DFT-LDA predicts that m-Hf0.5Zr0.5O2 (space group P21/c) with substitutional La at 6.25% and Y at 6.25% of cation sites plus charge-compensating vacancies at 3.12% of O sites (zero stress, one Hf14Zr14La2Y2O62 special quasirandom structure (SQS)) has a mean strain-clamped static permittivity, electronic plus ionic of 19.3, an ε_min^S (static, smallest principal value) of 16.6, an intermediate principal static κ at fixed strain of 20.2 and a maximum principal static dielectric constant, strain-clamped of 21.1. r2SCAN+rVV10 predicts that P21/c HfO2 with 6.25% of the cations replaced by Sn (epitaxial constraint: polar phase (001), biaxial strain 0%, orientation of lowest energy for this phase, 1 SQS, Hf30Sn2O64) (remark: not checked against measurements) has a mean strain-clamped static permittivity, electronic plus ionic of 17.2, a static relative permittivity perpendicular to the film plane, strain held fixed, long axis along the normal and twofold axis lying in the plane of 14.6, a mean electronic dielectric constant of 4.60, an ε_min^S (static, smallest principal value) of 14.2, an intermediate principal static κ at fixed strain of 18.4 and a maximum principal static dielectric constant, strain-clamped of 19.0.